Simulation summary

| Formula | Space group | System | Method | Remark | Result |
|---|---|---|---|---|---|
| Al<sub>2</sub>O<sub>3</sub> (aluminium oxide) | R-3c, no. 167 | decohesion between adjacent (10-14) planes, corundum-type structure, a cut that shares one atomic plane's atoms between the two sides, with O outermost on both sides | r²SCAN | this cut was chosen for its relaxed work, and a flat one may break fewer bonds | broken-bond density 24.1 per nm² |
| ZnTe | F-43m | cleavage on the (110) plane, cut between atomic planes 2.16 Å apart, with Zn and Te outermost on both sides | r²SCAN | - | broken-bond density 7.6 per nm²; longitudinal stiffness coefficient C<sub>nnnn</sub> along the plane normal n 89 GPa |